MnNbO4 (100) surface (I-4m2), slab thickness = 3.9 Å
functional: DFT (PBEsol)
electron affinity χ: 5.42 eV

Rb2HfCl6, (10-11) film, about 12 Å thick ({111} on the underlying cubic axes), with K for the outermost Rb
functional: HSE06 hybrid DFT
remark: doubtful: the cells may differ in a second way, such as a distortion that only some of them made, so their differences needn't come from the stated change
electron affinity χ: 2.50 eV

ZrTi3Se8, two-dimensional crystal
functional: HSE12
electron affinity χ: 5.09 eV

K2Li2HfSe4 (010) surface (C2/m), slab thickness = 8.0 Å
functional: N12-SX
electron affinity χ: 2.14 eV

α-TeO2 (P41212), (100) surface, 9.7 Å film
functional: r2SCAN meta-GGA
electron affinity χ: 2.67 eV

potassium chromium disulfide (11-20) surface (P-3m1), slab thickness = 7.2 Å
functional: r2SCAN meta-GGA
electron affinity χ: 3.08 eV

Ga4NP2As (010) surface (Cm), slab thickness = 9.3 Å
functional: TASK
electron affinity χ: 3.62 eV

LaTiAlGe2 (100) surface (I-4m2), slab thickness = 4.1 Å
functional: DFT-LDA
electron affinity χ: 4.41 eV

Ba2SrAl2As4 (010) surface (C2/m), slab thickness = 6.2 Å
functional: DFT (PBEsol)
electron affinity χ: 2.89 eV

InSe, sheet
functional: DFT-LDA
electron affinity χ: 4.80 eV

CsLiCdO2 (010) surface (P-1), slab thickness = 16.9 Å
functional: HSEsol
electron affinity χ: 1.79 eV

K2VCl3F (010) surface (Immm), slab thickness = 4.9 Å
functional: HSE12s
remark: not the ground state
electron affinity χ: 1.40 eV

Cs2NiH4 (I4/mmm), (100) surface, 15.2 Å film
functional: r2SCAN meta-GGA
electron affinity χ: 1.67 eV

Be2Pr2GeO7 (P-421m), (100) surface, 3.8 Å film
functional: PBEsol+U+SOC
remark: not the ground state
electron affinity χ: 1.97 eV

SrCa5S6 (010) surface (C2/m), slab thickness = 18.1 Å
functional: HISS
electron affinity χ: 1.97 eV

GaAl2As3 (11-20) surface (P3m1), slab thickness = 8.0 Å
functional: HSE06@PBE
electron affinity χ: 3.84 eV

lanthanum oxide bromide, (101)-oriented film, ~14 Å thick, outermost La replaced by Sb
functional: HSE06 hybrid DFT
electron affinity χ: 2.83 eV

alpha-calcium difluoride (311) surface, slab thickness = 21.2 Å
functional: HISS
electron affinity χ: 1.10 eV

SrCaGe (P4/nmm), (100) surface, 22.0 Å film
functional: HISS
electron affinity χ: 2.37 eV

barium metatantalate (110) surface (C2/m), slab thickness = 14.3 Å
functional: r2SCAN+D3(BJ)-ATM
electron affinity χ: 2.18 eV

Ag2HgGeS2Se2 (110) surface (Fmm2), slab thickness = 5.8 Å
functional: r2SCAN meta-GGA
electron affinity χ: 4.57 eV

InGaSe2 (Pmma), two-dimensional crystal, number of layers: 1
functional: rVV10
electron affinity χ: 4.61 eV

Mg2CdZn2S5 (I-4m2), (100) surface, 7.8 Å film
functional: N12
electron affinity χ: 3.36 eV

lithium alanate (001) surface (I4_1/a), slab thickness = 10.4 Å
functional: HSE06 hybrid DFT
electron affinity χ: 1.91 eV